{"formula": "marcasite-type FeSe2", "sg": "Pnnm", "xc": "GLLB-SC", "theoretical smallest direct gap [eV]": 1.542}
{"formula": "tetragonal Al5PAs4", "sg": "I-4", "xc": "r2SCAN", "theoretical smallest direct gap [eV]": 2.261}